Calculations on BaAu₂In₂ in C2/m, monoclinic with r²SCAN yield a plasma frequency of 4.75 eV, a vF,rms of 6.71 ×10⁵ m/s, a ρλ of 17.0 ×10⁻¹⁶ Ω m², a lowest plasma frequency ωp of 4.37 eV, a highest plasma frequency ωp in any direction of 4.97 eV and a ρ0λ along the best axis of 15.6 ×10⁻¹⁶ Ω m².
With r2SCAN+rVV10, we obtain for NbRhSe₄ in Pmn2₁, orthorhombic a volume per atom of 21.7 Å3/atom.
Calculations on SrPtN in P4₂/mmc, tetragonal with HSE06 yield a computed band gap of 0.00 eV.
With r²SCAN, we obtain for TlAgSnF₆ in P312, trigonal an in-plane (ab) hole effective mass of 38 m0.